Calculated properties

Compound  Space group  System  Functional  Remark  Substitutional energy [eV]
zinc telluride  P6₄22  carbon substituting for zinc (CZn), site fraction 1/12  HSE06  -  6.23
As₂NbSi₂Zr  P4mm  tungsten substituting for zirconium (WZr), site fraction 1/4  r2SCAN+SOC  doubtful: it includes the strain energy of another functional's geometry  2.07
Ba₂O₁₃Ti₆  C2/m  lutetium substituting for titanium (LuTi) (site 3 of 3), site fraction 1/12  PET-OMAD-S (machine-learned potential)  -  1.33
rocksalt gallium telluride  -  boron substituting for tellurium (BTe), site fraction 1/16  HSE06  doubtful  2.75
CuNO3  R-3c  Si substituting for N, 1 in 8  MACE-MPA-0 (machine-learned potential)  -  -6.70
GeSi₁₀Sn₃  Cm  bismuth substituting for silicon (BiSi) (site 9 of 10), site fraction 1/50  r2SCAN+SOC  doubtful: it includes the strain energy of another functional's geometry  1.55
GeK₃Se₃  C2/m  lead substituting for germanium (PbGe), site fraction 1/4  SevenNet-l3i5 (machine-learned potential)  -  0.73
ZnS  P3m1  Si substituting for S (site 6 of 8), 1 in 24  HSE06  doubtful: it includes the strain energy of another functional's geometry  5.03
Se₂Te  -  tantalum substituting for tellurium (TaTe) in a sheet, site fraction 1/16  r2SCAN  doubtful  -2.69
AsCu₃Pd₄  I4/mmm  phosphorus substituting for arsenic (PAs), site fraction 1/4  r2SCAN  -  -0.11
trigonal Na3InCl6  P-31c  Te substituting for Cl, 1 in 24  vdW-DF2  doubtful: it includes the strain energy of another functional's geometry  3.10
Heusler Co₂GaMn  -  nickel substituting for cobalt (NiCo), site fraction 1/16  SevenNet-l3i5 (machine-learned potential)  -  -0.01
Ti2WNi  Fm-3m  Hf substituting for Ti, 1 in 16  r2SCAN  -  0.36
Nb5Te4  I4/m  Ta substituting for Nb (12-fold site), 1 in 15  r2SCAN  -  0.22
Al₂InN₆Sc₃  Pmmm  boron substituting for aluminum (BAl), site fraction 1/8  PBEsol  -  2.88
Nb3In  Pm-3n  Fe substituting for Nb, 1 in 24  r2SCAN  -  0.52